Computed values

| crystal | case | theory | remark | result |
|---|---|---|---|---|
| Y₂Si₂O₇ (amorphous) | one He atom, at one cell's bottleneck, in a ring of 2 Y, 2 Si and 4 O atoms, centred 1.42 Å from the nearest atom of the undisturbed glass, closest contact He to O 2.04 Å, at the transition state | r²SCAN+rVV10 | a learned potential made the glass; bonds of the glass change | harmonic wavenumber ν̃ of the highest-frequency guest mode in a rigid glass matrix 810 cm^-1; 2nd highest harmonic frequency from the guest-only partial Hessian 360 cm^-1 |
| Y₂O₃ (amorphous) | one He atom, at one cell's bottleneck, in a ring of 3 Y and 3 O atoms, centred 1.77 Å from the nearest atom of the undisturbed glass, closest contact He to O 2.06 Å, at the transition state | r²SCAN+rVV10 | a learned potential made the glass; bonds of the glass change; counted from a lower form of the glass | harmonic wavenumber ν̃ of the highest-frequency guest mode in a rigid glass matrix 730 cm^-1; 2nd highest harmonic frequency from the guest-only partial Hessian 660 cm^-1 |
| GeS₂ (amorphous) | one H2O molecule, static geometry at the minimum-energy site of one simulation cell, centre 2.49 Å from the closest atom of the guest-free glass, closest contact O···Ge = 1.94 Å | r²SCAN+rVV10 | a learned potential made the glass | harmonic wavenumber ν̃ of the highest-frequency guest mode in a rigid glass matrix 3370 cm^-1; 2nd highest harmonic frequency from the guest-only partial Hessian 2580 cm^-1; 3rd highest harmonic eigenfrequency of the guest with the glass immobilised 1470 cm^-1; rigid-host harmonic frequency ω of guest mode 4 (in descending order of frequency) 940 cm^-1; rigid-host harmonic frequency ω of guest mode 5 (in descending order of frequency) 660 cm^-1; rigid-host harmonic frequency ω of guest mode 6 (in descending order of frequency) 490 cm^-1 |
| MgAl₂O₄ (amorphous) | one triplet O2 molecule, at one cell's bottleneck, in a ring of 5 Al and 5 O atoms, centred 1.21 Å from the nearest atom of the undisturbed glass, closest contact O to Al 2.15 Å, at the transition state | r²SCAN+rVV10 | a learned potential made the glass; bonds of the glass change; the search can miss sites where the gas takes an electron or reacts; for the intact gas, which may also react with the glass; the gas is partly an ion, which semilocal DFT favours; a lower path may be missing | harmonic wavenumber ν̃ of the highest-frequency guest mode in a rigid glass matrix 1270 cm^-1; 2nd highest harmonic frequency from the guest-only partial Hessian 330 cm^-1; 3rd highest harmonic eigenfrequency of the guest with the glass immobilised 300 cm^-1; rigid-host harmonic frequency ω of guest mode 4 (in descending order of frequency) 260 cm^-1; rigid-host harmonic frequency ω of guest mode 5 (in descending order of frequency) 210 cm^-1 |
| amorphous Ta2O5 | one Ne atom, at one cell's lowest site, centred 3.07 Å from the nearest atom of the undisturbed glass, closest contact Ne to O 3.07 Å, at rest | r²SCAN+rVV10 | a learned potential made the glass | harmonic wavenumber ν̃ of the highest-frequency guest mode in a rigid glass matrix 50 cm^-1; 2nd highest harmonic frequency from the guest-only partial Hessian 50 cm^-1; 3rd highest harmonic eigenfrequency of the guest with the glass immobilised 30 cm^-1 |
| TiSi₂O₆ (amorphous) | one CO molecule, static geometry at the minimum-energy site of one simulation cell, centre 2.62 Å from the closest atom of the guest-free glass, closest contact C···Ti = 2.60 Å | r²SCAN+rVV10 | a learned potential made the glass; bonds of the glass change; counted from a lower form of the glass | harmonic wavenumber ν̃ of the highest-frequency guest mode in a rigid glass matrix 2200 cm^-1; 2nd highest harmonic frequency from the guest-only partial Hessian 300 cm^-1; 3rd highest harmonic eigenfrequency of the guest with the glass immobilised 240 cm^-1; rigid-host harmonic frequency ω of guest mode 4 (in descending order of frequency) 130 cm^-1; rigid-host harmonic frequency ω of guest mode 5 (in descending order of frequency) 100 cm^-1; rigid-host harmonic frequency ω of guest mode 6 (in descending order of frequency) 80 cm^-1 |
| amorphous In2O3 | one H2 molecule, at one cell's lowest site, centred 2.06 Å from the nearest atom of the undisturbed glass, closest contact H to O 1.80 Å, at rest | r²SCAN+rVV10 | a learned potential made the glass; for the intact gas, which may also react with the glass | harmonic wavenumber ν̃ of the highest-frequency guest mode in a rigid glass matrix 3720 cm^-1; 2nd highest harmonic frequency from the guest-only partial Hessian 820 cm^-1; 3rd highest harmonic eigenfrequency of the guest with the glass immobilised 700 cm^-1; rigid-host harmonic frequency ω of guest mode 4 (in descending order of frequency) 590 cm^-1; rigid-host harmonic frequency ω of guest mode 5 (in descending order of frequency) 410 cm^-1; rigid-host harmonic frequency ω of guest mode 6 (in descending order of frequency) 200 cm^-1 |
| B-doped silica glass with B/Si = 4/15 (simulated as Si₃₀B₈O₇₂) | one CO2 molecule, static geometry at the minimum-energy site of one simulation cell, centre 3.32 Å from the closest atom of the guest-free glass, closest contact O···O = 3.08 Å | r²SCAN+rVV10 | the glass is a bond-switching model | harmonic wavenumber ν̃ of the highest-frequency guest mode in a rigid glass matrix 2400 cm^-1; 2nd highest harmonic frequency from the guest-only partial Hessian 1350 cm^-1; 3rd highest harmonic eigenfrequency of the guest with the glass immobilised 640 cm^-1; rigid-host harmonic frequency ω of guest mode 4 (in descending order of frequency) 640 cm^-1; rigid-host harmonic frequency ω of guest mode 5 (in descending order of frequency) 80 cm^-1; rigid-host harmonic frequency ω of guest mode 6 (in descending order of frequency) 70 cm^-1 |
| La₂Si₂O₇ (amorphous) | one Kr atom, at one cell's bottleneck, in a ring of 5 La and 5 O atoms, centred 1.63 Å from the nearest atom of the undisturbed glass, closest contact Kr to O 2.67 Å, at the transition state | r²SCAN+rVV10 | a learned potential made the glass; bonds of the glass change; a lower path may be missing; the top is approximate, as no saddle converged | harmonic wavenumber ν̃ of the highest-frequency guest mode in a rigid glass matrix 190 cm^-1; 2nd highest harmonic frequency from the guest-only partial Hessian 140 cm^-1 |